{"formula": "Nb2ScNaO6", "sg": "P4/mmm", "xc": "PW91", "D(E) averaged from about 0.2 eV below to about 0.2 eV above EF [states/eV per atom]": 0.527}